Computed values

crystal	system	functional	remark	bulk-referenced ionization potential on the side with the higher vacuum level [eV]	ionisation energy I from bulk E_v at the face with lower E_vac [eV]
freestanding (010)-oriented Hf0.5Zr0.5O2 thin film 6 cation layers thick, cut from the ferroelectric orthorhombic Pca2_1 phase	c is the polar axis, cation planes alternate between Hf and Zr, top and bottom surfaces each carry 2 excess O as peroxide per cell (27 Å²)	one-shot HSE06 on r2SCAN+rVV10 orbitals and geometries	this method missed its lab check; the k-mesh can miss a band edge	10.12	8.95